* tetragonal SnSi$_{3}$ (P$\bar{4}$m2, No. 115), point defect V$_{\mathrm{Si}}^{0}$ (site 1 of 5), Sn-rich environment, 24 atoms per supercell: BLYP (remark: doubtful: it includes the strain energy of another functional's geometry) formation energy E$_{f}$ 1.7 eV
* tetragonal Mg$_{2}$Ir$_{5}$CoB$_{2}$ (P4/mbm, No. 127), point defect V$_{\mathrm{Co}}^{0}$, pure-element reservoirs, 40-atom supercell: DFT-PBEsol formation energy E$_{f}$ 1.5 eV
* cubic TaFe$_{2}$Sn (Fm$\bar{3}$m, No. 225), point defect Sn$_{\mathrm{Ta}}^{0}$, pure-element reservoirs, 32-atom supercell: DFT-PBEsol (remark: not the ground state) formation energy E$_{f}$ 1.3 eV
* orthorhombic NiTi$_{2}$O$_{5}$ (Cmcm, No. 63), point defect V$_{\mathrm{O}}^{0}$ (next to 2 Ni and 2 Ti), pure-element reservoirs, 48-atom supercell: DFT-r2SCAN formation energy E$_{f}$ 4.9 eV
* tetragonal CoFe (P4mm, No. 99), point defect V$_{\mathrm{Co}}^{0}$ (site 3 of 4), Co-rich environment, 32 atoms per supercell: MACE-MPA-0 (machine-learned potential) formation energy E$_{f}$ 1.9 eV
* monoclinic La$_{3}$Ir$_{3}$Ga$_{2}$ (P2$_{1}$/m, No. 11), point defect V$_{\mathrm{Ir}}^{0}$ (8-fold site), pure-element reservoirs, 32-atom supercell: vdW-DF-C09 (remark: doubtful: it includes the strain energy of another functional's geometry) formation energy E$_{f}$ 1.4 eV
* Ta7Nb9 (Pm-3m), neutral Nb vacancy (next to 1 Nb and 7 Ta), 32-atom cell, Nb-rich: r²SCAN+SOC (remark: doubtful: it includes the strain energy of another functional's geometry) formation energy E$_{f}$ 3.2 eV
* tetragonal LaCoAs$_{2}$ (P4/nmm, No. 129), point defect V$_{\mathrm{La}}^{0}$, pure-element reservoirs, 32-atom supercell: DFT-PBEsol formation energy E$_{f}$ 4.3 eV
* orthorhombic Cs$_{2}$PdAuO$_{4}$ (Amm2, No. 38), point defect V$_{\mathrm{Pd}}^{0}$, pure-element reservoirs, 32-atom supercell: DFT-r2SCAN formation energy E$_{f}$ 4.0 eV
* rhombohedral Sc$_{2}$Pd$_{2}$Sn (R$\bar{3}$m, No. 166), point defect V$_{\mathrm{Sn}}^{0}$, pure-element reservoirs, 35-atom supercell: DFT-HSE06 (remark: doubtful: it includes the strain energy of another functional's geometry) formation energy E$_{f}$ 3.6 eV
* orthorhombic VNbO$_{4}$ (Pmma, No. 51), point defect O$_{\mathrm{i}}^{0}$, pure-element reservoirs, 24-atom supercell: DFT-r2SCAN formation energy E$_{f}$ -1.5 eV
* trigonal TlMnSbI$_{6}$ (P312, No. 149), point defect V$_{\mathrm{I}}^{0}$, pure-element reservoirs, 27-atom supercell: DFT-PBEsol formation energy E$_{f}$ 1.9 eV
* orthorhombic La$_{4}$Ni$_{3}$Sb$_{8}$ (Fmm2, No. 42), point defect V$_{\mathrm{Ni}}^{0}$ (site 1 of 2), pure-element reservoirs, 30-atom supercell: DFT-r2SCAN formation energy E$_{f}$ 0.3 eV
* orthorhombic Nb$_{5}$SnGe$_{2}$ (Fmmm, No. 69), point defect Sn$_{\mathrm{i}}^{0}$, pure-element reservoirs, 32-atom supercell: DFT-PBEsol formation energy E$_{f}$ 5.0 eV
* orthorhombic Cu$_{4}$In$_{3}$Sn (Pmm2, No. 25), point defect V$_{\mathrm{Cu}}^{0}$ (next to 2 Cu, 3 In and 4 Sn), pure-element reservoirs, 32-atom supercell: DFT-r2SCAN formation energy E$_{f}$ 0.4 eV
* orthorhombic Hf$_{2}$Pt$_{2}$InSb (Fdd2, No. 43), point defect Li$_{\mathrm{i}}^{0}$, pure-element reservoirs, 24-atom supercell: MACE-MPA-0 (machine-learned potential) formation energy E$_{f}$ -0.3 eV
* hexagonal Ti$_{5}$Sn$_{3}$O (P6$_{3}$/mcm, No. 193), point defect Sn$_{\mathrm{Ti}}^{0}$ (8-fold site), pure-element reservoirs, 36-atom supercell: SevenNet-0 (machine-learned potential) formation energy E$_{f}$ 2.3 eV
* orthorhombic Sc$_{4}$In$_{2}$AlN$_{7}$ (Imm2, No. 44), point defect Al$_{\mathrm{In}}^{0}$ (site 1 of 2), pure-element reservoirs, 28-atom supercell: DFT-r2SCAN formation energy E$_{f}$ -2.7 eV
* trigonal Sc$_{3}$Si$_{5}$ (P31m, No. 157), point defect V$_{\mathrm{Si}}^{0}$ (3-fold site), Sc-rich environment, 24 atoms per supercell: DFT-r2SCAN formation energy E$_{f}$ -0.2 eV
* V6WSi (Pm-3), neutral Si vacancy, 32-atom cell, from the pure elements: r²SCAN+SOC formation energy E$_{f}$ 5.3 eV
* Hf4Ta2Al3C3 (C2/c), neutral Al vacancy (site 1 of 2), 24-atom cell, from the pure elements: BEEF-vdW (remark: doubtful: it includes the strain energy of another functional's geometry) formation energy E$_{f}$ 3.1 eV
* In2MnZr2S6 (C2/m), neutral Cu interstitial, 33-atom cell, from the pure elements: SCAN+rVV10 (remark: not the ground state; doubtful: it includes the strain energy of another functional's geometry) formation energy E$_{f}$ 1.0 eV
* triclinic In$_{6}$As$_{5}$Sb (P$\bar{1}$, No. 2), point defect In$_{\mathrm{As}}^{0}$ (site 2 of 3), pure-element reservoirs, 24-atom supercell: DFT-HSE06 (remark: doubtful: it includes the strain energy of another functional's geometry) formation energy E$_{f}$ 0.5 eV
* orthorhombic KCaCl$_{3}$ (Cmcm, No. 63), point defect V$_{\mathrm{Ca}}^{0}$, pure-element reservoirs, 30-atom supercell: DFT-HSE06 (remark: doubtful: it includes the strain energy of another functional's geometry) formation energy E$_{f}$ 9.8 eV
* trigonal NaBa$_{3}$Nb$_{2}$O$_{9}$ (P$\bar{3}$m1, No. 164), point defect V$_{\mathrm{O}}^{0}$ (next to 2 Nb), pure-element reservoirs, 30-atom supercell: SevenNet-0 (machine-learned potential) formation energy E$_{f}$ 0.1 eV
* orthorhombic Ga$_{8}$PAs$_{7}$ (Pmm2, No. 25), point defect As$_{\mathrm{Ga}}^{0}$ (site 5 of 5), pure-element reservoirs, 32-atom supercell: r²SCAN+D4 (remark: doubtful: it includes the strain energy of another functional's geometry) formation energy E$_{f}$ 2.5 eV
* triclinic Ta$_{10}$Nb$_{3}$ (P$\bar{1}$, No. 2), point defect V$_{\mathrm{Ta}}^{0}$ (next to 8 Ta), Ta-rich environment, 26 atoms per supercell: MACE-MPA-0 (machine-learned potential) formation energy E$_{f}$ 2.8 eV
* hexagonal YRuGa (P$\bar{6}$m2, No. 187), point defect V$_{\mathrm{Ru}}^{0}$, pure-element reservoirs, 36-atom supercell: rev-vdW-DF2 (remark: doubtful: it includes the strain energy of another functional's geometry) formation energy E$_{f}$ 0.9 eV
* YbNi2 (Fd-3m), neutral Yb-on-Ni antisite, 24-atom cell, Yb-rich: DFT-r2SCAN formation energy E$_{f}$ 1.4 eV
* CaMg6VO8 (P4/mmm), neutral V-on-Mg antisite (site 2 of 3), 32-atom cell, from the pure elements: SCAN+rVV10 (remark: doubtful: it includes the strain energy of another functional's geometry) formation energy E$_{f}$ 1.6 eV
* rhombohedral NaMoCl$_{6}$ (R$\bar{3}$, No. 148), point defect Na$_{\mathrm{Mo}}^{0}$, pure-element reservoirs, 32-atom supercell: DFT-PBEsol formation energy E$_{f}$ 3.9 eV
* monoclinic HfTa$_{7}$C$_{8}$ (P2/m, No. 10), point defect V$_{\mathrm{Ta}}^{0}$ (site 2 of 5), pure-element reservoirs, 32-atom supercell: SevenNet-l3i5 (machine-learned potential) formation energy E$_{f}$ 4.0 eV